compound & case & theory & indium–phosphorus separation along the bond to the leaving group [Å] & unsigned wavenumber of the imaginary mode [cm-1] \\
\hline
the first transition state in the aqueous cleavage of the In-P bond of In(OH)2(H2O)-PH2 (a cluster model of InP) by water & 4 further explicit waters, in pure water, hydrolysis; at this point: 3 H transfers & B3LYP-D4/C-PCM & 2.535 & 1107 \\